Computed values

GGA-PBEsol gives a (0 0 1)-oriented surface of TiAu2Zn2 [Cmcm] (d_slab = 6.5 Å) a near-Fermi-level density of states (DOS, window half-width ≈ 0.2 eV) of 0.602 states/eV per atom.
HSE predicts that a neutral palladium vacancy in CaPdIn5 [P4/mmm] (28-atom cell, chemical potentials of the pure elements) (remark: doubtful: it includes the strain energy of another functional's geometry) has an energy of formation of 2.20 eV.
r2SCAN+SOC gives a (1 1 0)-oriented surface of YZr4Ru5 [P4/mmm] (d_slab = 6.9 Å) a near-Fermi-level density of states (DOS, window half-width ≈ 0.2 eV) of 0.946 states/eV per atom.
AM05 predicts that Mn substituting for Ru (site 6 of 6) in Ru3IrCo3 [P3m1] (16.7% Mn) has a near-Fermi-level density of states (DOS, window half-width ≈ 0.4 eV) of 1.112 states/eV per atom, a DOS spin polarization near EF of -9.78 %, a total magnetic moment per cell of 8.04 μB and a maximum spin magnetic moment on a single atom of 1.677 μB.
r²SCAN gives LaRhCuZn [R3m] a cell parameter a of 4.299 Å, a unit-cell parameter c of 14.67 Å, a density of 7.868 g/cm³, a mean NN distance of 2.622 Å and a smallest interatomic separation of 2.524 Å.
r²SCAN gives Ta3Nb5N8 [P3m1] a ΔEf of -1.37 eV/atom.
GGA-PBEsol predicts that a substitutional rubidium impurity at the barium site (12-fold site) in Ba3SrNb2O9 [P-3m1] (1 out of 9) has a total magnetic moment per cell of 1 μB and a maximum spin magnetic moment on a single atom of 0.127 μB.
Stillinger-Weber (force field) gives Zn7S3Se4 [Imm2] a modulus of rigidity (Hill average) of 29.76 GPa, a Young's modulus E in the Hill approximation of 79.01 GPa, a highest Gamma-point phonon wavenumber of the calculated cell of 455.0 1/cm, an isotropic Poisson ratio (VRH) of 0.327, a polycrystalline longitudinal elastic wave velocity vl of 4.920 km s⁻¹ and a transverse elastic wave velocity in the polycrystal of 2.493 km s⁻¹.